formula; symmetry; system; theory; density of states within about 0.4 eV of the Fermi level [states/eV per atom]; spin polarisation near the Fermi level [%]; net spin moment of the cell [μB]; largest spin moment on one atom [μB]
PtPd2Al; Fmmm; Ni substituting for Al, 1 in 8; r2SCAN meta-GGA; 0.650; -10.13; 1.765; 1.173